Calculated properties

Q: What does r²SCAN give for Ti$_6$CP$_2$ (C2/m)?
A: The electronic DOS at the Fermi energy is 0.70 per eV per atom.

Q: What does r²SCAN give for Pt$_2$Ba$_6$N (P2$_1$/c)?
A: The electronic DOS at the Fermi energy is 0.73 per eV per atom.

Q: What does r²SCAN give for AlPd$_{14}$Fe (P4/mmm)?
A: The electronic DOS at the Fermi energy is 0.95 per eV per atom.

Q: What does r²SCAN give for NiLaSi$_2$ (Cmcm)?
A: The electronic DOS at the Fermi energy is 0.41 per eV per atom.

Task: estimate the r²SCAN result for CoTi$_{10}$As$_5$ (I422).
Answer: electronic DOS at the Fermi energy 0.67 per eV per atom

Task: estimate the r²SCAN result for Ag$_4$TeSe$_5$ (I4/m).
Answer: electronic DOS at the Fermi energy 0.45 per eV per atom

Task: estimate the r²SCAN result for InVRh$_2$ (P4/mmm).
Answer: electronic DOS at the Fermi energy 0.50 per eV per atom

Q: What does r²SCAN give for In$_2$IrRh (Pmmm)?
A: The electronic DOS at the Fermi energy is 0.29 per eV per atom.

Q: What does r2SCAN+U give for NiAg$_2$F$_6$ (P4$_2$/mnm)?
A: The electronic DOS at the Fermi energy is 0.052 per eV per atom.

Q: What does r²SCAN give for In$_3$Co (Pnma)?
A: The electronic DOS at the Fermi energy is 0.42 per eV per atom.

Task: estimate the r2SCAN+rVV10 result for FeY$_2$ (I4/mmm).
Answer: electronic DOS at the Fermi energy 1.13 per eV per atom

Q: What does r²SCAN give for Zn$_5$Y (P6/mmm)?
A: The electronic DOS at the Fermi energy is 0.38 per eV per atom.